Computed values

DFT-r2SCAN run on SrMg2Zr2O7 (Imm2) finished: lowest optical-branch frequency at the BZ center (negative for an imaginary mode) = 22.60 cm-1, average high-frequency dielectric constant = 3.931, long-wavelength refractive index n∞ averaged over polarisation directions = 1.983
DFT-PBEsol run on YRu2GaSi (I4mm) finished: lowest optical-branch frequency at the BZ center (negative for an imaginary mode) = 93.57 cm-1, phonon-limited basal-plane resistivity at 300 K = 33.66 μΩ-cm, phonon-limited resistivity along the c axis at 300 K = 168.8 μΩ-cm, electron-phonon coupling parameter = 0.275, electron MFP at 300 K = 5.444 nm